{"formula": "F-43m 3C-SiC with 1.56% In occupancy of the C site (7.6×10²⁰ cm⁻³)", "case": "periodic array of neutral dopants, at the undoped r2SCAN lattice, no spin-orbit coupling", "xc": "TASK on r²SCAN geometries", "remark": "not checked against measurements", "theoretical mean energy of the majority-spin In p level in the gap (above the valence band edge) [eV]": 1.47, "theoretical bottom of the majority-spin In p level in the gap (above the valence band edge) [eV]": 1.09, "theoretical top of the majority-spin In p level in the gap (above the valence band edge) [eV]": 1.77, "filling of the majority-spin In p level in the gap [%]": 100, "share on In of the majority-spin In p level in the gap [%]": 31}
{"formula": "hexagonal SiC (4H, P6₃mc) with 1.0×10²¹ In atoms/cm³ occupying 2.08% of the C positions", "case": "periodic array of neutral dopants, site beside 4 Si (hexagonal), at the undoped r2SCAN lattice, site symmetry 3m, no spin-orbit coupling", "xc": "LAK on r²SCAN geometries", "remark": "not checked against measurements; another form is close in energy, and other methods may prefer it", "theoretical mean energy of the majority-spin In p level in the gap (above the valence band edge) [eV]": 1.36, "theoretical bottom of the majority-spin In p level in the gap (above the valence band edge) [eV]": 1.26, "theoretical top of the majority-spin In p level in the gap (above the valence band edge) [eV]": 1.47, "filling of the majority-spin In p level in the gap [%]": 100, "share on In of the majority-spin In p level in the gap [%]": 32}